DFT results

When monoclinic O₂SSeTe₂ [Pm, monoclinic] (-1% biaxial strain in the (001) plane) is calculated with rev-vdW-DF2 (remark: doubtful: it relaxed to a cell whose proportions differ from the given one's by over 8%), the average electron effective mass is 0.45 m0.